[r²SCAN] orthorhombic Sr2Pt5Si3 (Ibam): E_form = -0.97 eV atom⁻¹